Cd3SeF4 [Cc]
functional: r²SCAN
mean electron mass: 0.28 m_e

KCr5Se8 [C2/m]
functional: r²SCAN
mean electron mass: 1.70 m_e

CsGdCdSe3 [Cmcm]
functional: r2SCAN+rVV10
mean electron mass: 36.00 m_e

Zn2Mn9O13 [P-1]
functional: r2SCAN+U
mean electron mass: 2.80 m_e

Ag2ZrTe3 [C2/m]
functional: r2SCAN+rVV10
mean electron mass: 1.00 m_e

SrVTeO6 [P312]
functional: r²SCAN
mean electron mass: 16.00 m_e

BaH(OH) [P4/nmm]
functional: r²SCAN
mean electron mass: 0.53 m_e

In2GaAlTe4 [C2]
functional: r2SCAN+rVV10
mean electron mass: 0.32 m_e

Ti3O3N2 [Cmc2_1]
functional: r²SCAN
mean electron mass: 1.60 m_e

C12H32N2O9 [C2]
functional: r2SCAN+rVV10
mean electron mass: 4.10 m_e

La2Se3 [P-3m1]
functional: r2SCAN+rVV10
mean electron mass: 0.83 m_e

KRuIrO6 [P312]
functional: r²SCAN
mean electron mass: 8.60 m_e

CsSmMnSe3 [Cmcm]
functional: r2SCAN+rVV10
mean electron mass: 2.40 m_e

LiAuF2 [R-3m]
functional: r²SCAN
mean electron mass: 1.20 m_e

C15H14N2O4 [C2/c]
functional: r2SCAN+rVV10
mean electron mass: 5.10 m_e

Au2In2Se3S [C2]
functional: r2SCAN+rVV10
mean electron mass: 0.42 m_e

KTlMgBr4 [P21/m]
functional: r2SCAN+rVV10
mean electron mass: 0.73 m_e

RbAsP2O8 [P-3]
functional: r²SCAN
mean electron mass: 1.40 m_e

Cs4Sn2Te7 [C2/c]
functional: r2SCAN+rVV10
mean electron mass: 1.00 m_e

Ca6P2NCl3 [C2/m]
functional: r²SCAN
mean electron mass: 0.61 m_e

Ga4TeSe3 [P6_3mc]
functional: r2SCAN+rVV10
mean electron mass: 0.16 m_e

La12Sn5S28 [P1]
functional: r2SCAN+rVV10
mean electron mass: 9.20 m_e

Cs3Na2CuAs2 [P6_3/mmc]
functional: r2SCAN+rVV10
mean electron mass: 0.27 m_e

BaInBi [P3m1]
functional: r2SCAN+rVV10
mean electron mass: 0.23 m_e